DFT results

Formula	Symmetry	Method	Remark	Magnetic moment [μ_B/atom]
Zr<sub>4</sub>Mo	I4/m	DFT-PBEsol	-	0.00
spinel cadmium indium selenide	-	r2SCAN+rVV10	-	0.00
Cs<sub>2</sub>CdGeO<sub>4</sub>	Pca2<sub>1</sub>	r2SCAN+rVV10	-	0.00
CdGa<sub>25</sub>P<sub>25</sub>S	R3	r2SCANh	-	0.00
NaBaMgGaSe<sub>2</sub>S<sub>2</sub>	P-4	DFT-r2SCAN	-	0.00
MoRuB<sub>4</sub>	Pmmn	DFT-r2SCAN	-	0.00
lanthanum metaborate (LaB<sub>3</sub>O<sub>6</sub>)	R3	HSEsol	-	0.00
magnesium heptaboride (MgB<sub>7</sub>)	Imma	DFT-HSE06	-	0.00
MgSi<sub>5</sub>P<sub>2</sub>	P-4m2	r2SCAN+rVV10	-	0.00
Na<sub>4</sub>Pd<sub>2</sub>O	I4/mmm	DFT-r2SCAN	-	0.00
NbVB<sub>2</sub>C	R3m	DFT-r2SCAN	-	0.00
Rb2Mo3O9(TeO3)	P31c	DFT-r2SCAN	-	0.00
Li3CrF6	R3	DFT-HSE06	-	0.30
Sr2Cu(PO4)2	C2/m	r2SCAN+U	-	0.00
Al<sub>2</sub>SnTe<sub>4</sub>	I4	DFT-r2SCAN	-	0.00
Cu<sub>3</sub>In<sub>2</sub>AlO<sub>6</sub>	C2/m	DFT-r2SCAN	-	0.00
InAlP<sub>2</sub>	Pmn2<sub>1</sub>	DFT-r2SCAN	-	0.00
ZnBe3Se4	P-43m	r2SCAN+rVV10	-	0.00
Y<sub>3</sub>CCl	C2/m	DFT-r2SCAN	-	0.00
Tl2Sb2O(PO4)2	P21/c	DFT-PBEsol	-	0.00
SnGeC6	P63mc	DFT-PBEsol	-	0.00
Mg<sub>3</sub>Pd<sub>6</sub>Sn	P4/mmm	DFT-PBEsol	-	0.00
Mo4TcGeB2	I4/mcm	DFT-r2SCAN	-	0.00
AgBiO2	Pc	optB86b-vdW	-	0.00
CaLaO<sub>2</sub>(O<sub>2</sub>)	Cm	DFT-r2SCAN	the magnetic order is undecided	0.17
NaLi<sub>11</sub>P<sub>4</sub>	P3m1	r2SCAN+rVV10	-	0.00
Ra<sub>3</sub>GaN<sub>3</sub>	P2<sub>1</sub>/c	DFT-r2SCAN	-	0.00
GaSiPN4	R-3	DFT-r2SCAN	-	0.00
Mg<sub>2</sub>CdB<sub>2</sub>	R-3m	r2SCAN+rVV10	-	0.00
Ac2CuSbSe5	Pnma	r2SCAN+rVV10	-	0.00
ScZrRu<sub>2</sub>	Fm-3m	DFT-r2SCAN	-	0.00
DyGa	Cmcm	DFT-r2SCAN	4f moments left out	0.12